- wurtzite GaN in P63mc, Al on Ga's site next to Li on Ga's site, charge 0, spin 1, about C1 symmetry, nucleus: Al with 4 N at 1.84 to 1.92 Å, part of the defect, 3.86 Å from the atom with the most spin: PBEsol on HSE06 geometries (remark: the isotropic part lacks core polarization) isotropic ²⁷Al hyperfine coupling a -2.38 MHz, axial ²⁷Al hyperfine coupling b (A∥ = a + 2b) 0.16 MHz